Calculated properties

According to optB88-vdW, the H$_\text{i}^{×}$ defect in La$_{2}$Ru$_{5}$Si$_{4}$ (lanthanum ruthenium silicide) in Fmmm (33-atom cell) (remark: doubtful: the average over energy may be far from the value at the Fermi level itself, and can even change the other way) has a DOS near E$_{F}$ (about ±0.4 eV) of 0.330 states/eV per atom.

According to DFT (LDA), the Al$_\text{Ta}$ defect in Ta$_{2}$Si (tantalum silicide) in I4/mcm (1 in 16) has a DOS near E$_{F}$ (about ±0.4 eV) of 0.571 states/eV per atom.

According to DFT-HSE06, the Va$_\text{Rh}^{×}$ defect in Mg$_{4}$RhNi intermetallic in P4/mmm (24-atom cell) has a DOS near E$_{F}$ (about ±0.4 eV) of 0.365 states/eV per atom.

According to HISS, the Sr$_\text{Ca}$ defect (8-fold site) in Ca$_{3}$RhZn$_{3}$ intermetallic in P$\bar{1}$ (1 in 12) has a DOS near E$_{F}$ (about ±0.4 eV) of 0.470 states/eV per atom.

At the DFT-r2SCAN level, the Co$_\text{Pt}$ defect (site 2 of 4) in Ca$_{2}$HfPt$_{7}$P$_{3}$ (calcium hafnium platinum phosphide) in F222 (1 in 14) shows a DOS near E$_{F}$ (about ±0.4 eV) of 0.351 states/eV per atom.

At the r2SCAN+D3(BJ)-ATM+SOC level, the Y$_\text{Ba}$ defect in cubic perovskite BaNbO$_{3}$ (1 in 8) (remark: doubtful) shows a DOS near E$_{F}$ (about ±0.4 eV) of 0.302 states/eV per atom.

At the optPBE-vdW level, the Ge$_\text{Te}$ defect (next to 1 Ti and 2 Zr) in ZrTiTe$_{4}$ (zirconium titanium telluride) in P2/m (1 in 16) shows a DOS near E$_{F}$ (about ±0.4 eV) of 0.464 states/eV per atom.

According to DFT-HSE06, Hf substituting for Zr in ZrNi3Ge2 in P63/mmc (1 in 6) has a DOS near E$_{F}$ (about ±0.4 eV) of 0.444 states/eV per atom.

At the DFT-r2SCAN level, Bi substituting for Ge (5-fold site) in BaPtGe3 in I4mm (1 in 15) shows a DOS near E$_{F}$ (about ±0.4 eV) of 0.323 states/eV per atom.

According to DFT-HSE06, Co substituting for Pt in PtAg3 in Pm-3m (1 in 8) has a DOS near E$_{F}$ (about ±0.4 eV) of 0.216 states/eV per atom, an electron spin polarization in an energy window around E$_{F}$ of -2.05 %, a total spin moment per cell of 1.956 μB and a max. atomic spin moment m$_{s}$ of 2.058 μB.

At the DFT-PBEsol level, the Sb$_\text{Sn}$ defect (site 4 of 4) in Ag$_{9}$Cu$_{3}$Sn$_{4}$ intermetallic in Pm (1 in 8) shows a DOS near E$_{F}$ (about ±0.4 eV) of 0.280 states/eV per atom.

At the LAK level, NbRuAl$_{2}$ intermetallic in P4/mmm shows a DOS near E$_{F}$ (about ±0.4 eV) of 0.539 states/eV per atom.

According to DFT (LDA), the Sn$_\text{Ga}$ defect (site 2 of 3) in As2 Ga3 In3 N4 in P3m1 (1 in 9) has a DOS near E$_{F}$ (about ±0.4 eV) of 0.177 states/eV per atom.

According to DFT-PBEsol, the Bi$_\text{W}$ defect (site 3 of 3) in HfW$_{3}$N$_{2}$ (hafnium tungsten nitride) in P4mm (16.7% Bi) has a DOS near E$_{F}$ (about ±0.4 eV) of 0.429 states/eV per atom.

According to DFT-PBEsol, SrMgAl$_{3}$Si (strontium magnesium aluminum silicide) in P3m1 has a DOS near E$_{F}$ (about ±0.4 eV) of 0.364 states/eV per atom.

At the DFT-HSE06 level, a neutral Pd vacancy in La2PdSi3 in Fmmm (24-atom cell) shows a DOS near E$_{F}$ (about ±0.4 eV) of 0.398 states/eV per atom.

According to v2-sregTM, the Mo$_\text{W}^{×}$ defect (site 2 of 3) in W$_{7}$Mo$_{5}$ intermetallic in Cmmm (24-atom cell) has a DOS near E$_{F}$ (about ±0.4 eV) of 0.554 states/eV per atom.

At the optPBE-vdW level, the W$_\text{As}$ defect in As1 Cu3 S4 in P$\bar{4}$3m (1 in 4) shows a DOS near E$_{F}$ (about ±0.4 eV) of 0.378 states/eV per atom.

At the DFT-PBEsol level, the Pt$_\text{Fe}$ defect (next to 8 Fe) in D03 Fe$_{3}$Ge (8.33% Pt) shows a DOS near E$_{F}$ (about ±0.4 eV) of 0.964 states/eV per atom, an electron spin polarization in an energy window around E$_{F}$ of -9.29 %, a total spin moment per cell of 19.09 μB and a max. atomic spin moment m$_{s}$ of 2.550 μB.

At the DFT-r2SCAN level, the Te$_\text{Se}$ defect in CsCo$_{2}$Se$_{2}$ (cesium cobalt selenide) in I4/mmm (1 in 10) shows a DOS near E$_{F}$ (about ±0.4 eV) of 0.386 states/eV per atom, an electron spin polarization in an energy window around E$_{F}$ of -59.90 %, a total spin moment per cell of 24.98 μB and a max. atomic spin moment m$_{s}$ of 2.282 μB.

According to DFT-PBEsol, Sb substituting for Mo in BaMoO3 in P63/mmc (1 in 8) has a DOS near E$_{F}$ (about ±0.4 eV) of 0.398 states/eV per atom.

At the DFT (LDA) level, YScInAl intermetallic in F$\bar{4}$3m shows a DOS near E$_{F}$ (about ±0.4 eV) of 0.608 states/eV per atom.

At the rVV10 level, the H$_\text{i}^{×}$ defect in Sb4 Te7 Y1 in P$\bar{3}$m1 (36-atom cell) shows a DOS near E$_{F}$ (about ±0.4 eV) of 0.347 states/eV per atom.

At the DFT-r2SCAN level, CoPt intermetallic in P2$_{1}$/m shows a DOS near E$_{F}$ (about ±0.4 eV) of 0.779 states/eV per atom, an electron spin polarization in an energy window around E$_{F}$ of -68.45 % and a max. atomic spin moment m$_{s}$ of 2.133 μB. When CoPt (CuAuI type, P4/mmm) is measured, the ordered moment is 1.6 μB (for Co, atomically ordered).

According to SCAN+rVV10, Ag5Cu4 in P31m has a DOS near E$_{F}$ (about ±0.4 eV) of 0.249 states/eV per atom.

At the DFT-r2SCAN level, Al substituting for Zn in BaSr4Zn in P4/mmm (1 in 4) shows a DOS near E$_{F}$ (about ±0.4 eV) of 1.142 states/eV per atom.

At the DFT-HSE06 level, Al substituting for Ni in Ni3Si in P63/mmc (1 in 18) shows a DOS near E$_{F}$ (about ±0.4 eV) of 0.328 states/eV per atom.

At the DFT-r2SCAN level, the Pb$_\text{Sn}$ defect in HfRh$_{6}$Sn intermetallic in P4/mmm (1 in 4) shows a DOS near E$_{F}$ (about ±0.4 eV) of 0.841 states/eV per atom.

At the DFT-PBEsol level, Cu$_{6}$AlGe (copper aluminum germanide) in P4/mmm shows a DOS near E$_{F}$ (about ±0.4 eV) of 0.301 states/eV per atom and a mixing enthalpy with respect to Pm$\bar{3}$m Cu$_{3}$Ge and Pm$\bar{3}$m Cu$_{3}$Al of 4.441 meV per atom.

At the DFT-PBEsol level, the Va$_\text{Ni}^{×}$ defect in Pd$_{4}$NiAlP (palladium nickel aluminum phosphide) in P4/mmm (28-atom cell) shows a DOS near E$_{F}$ (about ±0.4 eV) of 0.271 states/eV per atom.

According to DFT-r2SCAN, La4MgIn3 in R-3m has a DOS near E$_{F}$ (about ±0.4 eV) of 0.725 states/eV per atom.

At the DFT-PBEsol level, C4 Ga1 Hf8 In1 Te2 in Imm2 shows a DOS near E$_{F}$ (about ±0.4 eV) of 0.259 states/eV per atom and a mixing enthalpy with respect to P$\bar{6}$m2 Hf$_{4}$GaC$_{2}$Te and P$\bar{6}$m2 Hf$_{4}$InC$_{2}$Te of 5.609 meV per atom.